DFT results

YSc$_2$GaN$_4$ (yttrium scandium gallium nitride) (P2/m); DFT-PBEsol; transverse speed of sound in a polycrystal: 4.673 km/s; elastic Debye temperature: 680.2 K
Hf$_3$ZrS$_8$ (hafnium zirconium sulfide) (C2/m); DFT (LDA); volume: 20.9 Å³ per atom
Cs$_3$TiF$_7$ (cesium titanium fluoride) (P4/mbm); hybrid DFT (HSE06); computed band gap: 4.88 eV
LuCu4Al8 (I4/mmm), +0.5% biaxial strain in the (001) plane; DFT (LDA); density of states within about 0.4 eV of the Fermi level: 0.270 states/eV per atom
Cd$_2$SSe (P3m1), under biaxial strain of -4.5% in the (0001) plane, other dimensions fixed; HSE06@PBE; computed smallest direct gap: 1.701 eV
KLiTe (potassium lithium telluride) (P4/nmm); DFT-PBEsol; static dielectric constant: 8.4
SnSSe (P2$_1$/m); PBE+D3(BJ); formation energy: -0.46 eV per atom
In$_3$P$_2$Sb (C222$_1$); HSE06+D3(BJ); computed band gap: 0.94 eV
InGaSe2 (R3m), +4.5% uniaxial strain along [1-100], other dimensions held; PET-OMAD-S+D3(BJ) (machine-learned potential) (remark: without LO-TO splitting); highest zone-center phonon: 258 cm⁻¹
GaAlO3 (R-3); MACE-MPA-0+D3(BJ) (machine-learned potential); volume: 9.2 Å³ per atom
GaInPAs (P3m1); PBE0@PBE; computed smallest direct gap: 1.739 eV
HfZrMoN3 (I4mm); MACE-MPA-0 (machine-learned potential); elastic constant C44: 77.80 GPa; Poisson's ratio (Hill average): 0.334; longitudinal speed of sound in a polycrystal: 6.648 km/s; transverse speed of sound in a polycrystal: 3.321 km/s; elastic Debye temperature: 491.3 K
CrTaO$_4$ (chromium tantalum oxide) (Cmcm); DFT-PBE; largest spin moment on one atom: 2.791 μB
VCrSe$_2$ (vanadium chromium selenide) (C2/m), -1.2% [010] uniaxial strain; DFT-PBE; density of states within about 0.4 eV of the Fermi level: 0.642 states/eV per atom; largest spin moment on one atom: 3.408 μB; energy relative to the unstrained cell: 0.845 meV/atom; uniaxial stress, positive in tension: -1.046 GPa
SiGe (Pmma), under biaxial strain of -3% in the (100) plane; Tersoff (force field); volume: 20.4 Å³ per atom
Cd$_2$WMoO$_8$ (cadmium tungsten molybdenum oxide) (P2), +2.4% [001] uniaxial strain; DFT-PBE; computed smallest direct gap: 2.467 eV
LiNbO3-type FeTiO$_3$; DFT-PBE (remark: doubtful: it includes the strain energy of another functional's geometry); formation energy: -2.19 eV per atom; vs measured: FeTiO3 (ilmenite, R-3): formation enthalpy -1233.3 kJ/mol, or -2.5564 eV/atom (298 K)
MoSSe (P-3m1); DFT-PBE (remark: doubtful: it includes the strain energy of another functional's geometry); formation energy: -0.78 eV per atom
FePt2Mn (Pmmm); PET-OMat-S (machine-learned potential) (remark: not the ground state); bulk modulus: 173 GPa
SrTi2B2O7 (R32), -1.5% uniaxial strain along [11-20]; DFT-PBEsol; largest spin moment on one atom: 0.874 μB; energy relative to the unstrained cell: 0.758 meV/atom; uniaxial stress, positive in tension: -0.916 GPa
TiVO$_4$ (titanium vanadium oxide) (Cm), under biaxial strain of +2.4% in the (010) plane; DFT (r2SCAN); largest spin moment on one atom: 1.055 μB
Hf2Zr3CN4 (I4mm), -1% uniaxial strain along [110]; PET-OMat-S (machine-learned potential); energy relative to the unstrained cell: 1.769 meV/atom; uniaxial stress, positive in tension: -4.756 GPa
Co$_4$GeSi (P-6m2); DFT-PBE; volume: 11.1 Å³ per atom
PbTe2O5 (P21/c); mBJ (remark: doubtful); electron effective mass: 1.11 electron masses
Mg$_2$STe (P3m1); HSE06+D3(BJ); computed smallest direct gap: 2.384 eV
MgCd$_2$ZnS$_4$ (magnesium cadmium zinc sulfide) (P3m1), 30% unlike-species pairs, P3m1 ordering; DFT-PBEsol; density: 4.048 g/cm³; mean distance to the nearest neighbour: 2.422 Å; lattice constant a: 3.997 Å; lattice constant c: 26.26 Å
CsKNO8Br (I-4m2), on the lattice of CsKNO8I; DFT-PBE; mean distance to the nearest neighbour: 1.769 Å; mean distance from the Br site to its 4 nearest neighbours: 1.652 Å
zinc-blende CdSe (F-43m), on the lattice of CdS; DFT (LDA); computed band gap: 0.53 eV; vs measured: unstrained CdSe (sphalerite, F-43m): band gap 1.7 eV (300 K, direct)
V$_2$Sb$_3$O$_8$ (C2/c); PBE+U; largest spin moment on one atom: 1.550 μB
TaFe$_2$ intermetallic (Fd-3m); DFT-PBEsol (remark: doubtful); magnetic moment: 0.74 μB per atom
HfSe2, sheet; hybrid DFT (HSE06); electron affinity: 4.78 eV
Co4GeSi3 (R3), -1.5% biaxial strain in the (0001) plane; SevenNet-0 (machine-learned potential); volume: 11.1 Å³ per atom